First-principles data

## Hf2MoFe3 (space group R-3m), W-for-Mo substitution (W_Mo), 1-in-4 replacement
r2SCAN meta-GGA results
remark: not the ground state; doubtful
substitution energy: 0.04 eV